Simulation summary

(101)-oriented alpha-cristobalite SiO2 with 4.9 Q3 Si-OH surface sites per nm², band of the Si-O stretch of OH bonded to Si (mixed with the bend of OH bonded to Si; motion of the slab's own bonds; the higher in wavenumber of 2 such; 5 modes per cell) at the reacting site after the step O-MoOCl3* + H → O-MoOCl2* + HCl (earlier: MoOCl4 binds at O-H and loses Cl as HCl), 1.6 nm² supercell by DFT-PBEsol (remark: the product may have lower forms) → mean length of the stretching bonds 1.637 Å